Within HSE06@PBE, MgGaAlO₄ (magnesium gallium aluminum oxide) (Imma) ((001) in-plane biaxial strain of +3%) is found to have a computed band gap of 5.4 eV.
zirconium(IV) oxide (Pca2₁) ((100) in-plane biaxial strain of +3%) was studied in DFT (r2SCAN), where its computed band gap equals 4.1 eV. Experiment gives ZrO2 (phase not stated) a band gap of 5.8 eV (gate oxide).
Within DFT-PBEsol, CoAl₄ intermetallic (I4/mmm) is found to have a resistivity times mean free path, ρλ (along c) of 10.80 10⁻¹⁶ Ω m².
Al₂BN₃ (P3m1) (under 8 GPa) was studied in DFT (r2SCAN), where its volume equals 9 Å³/atom.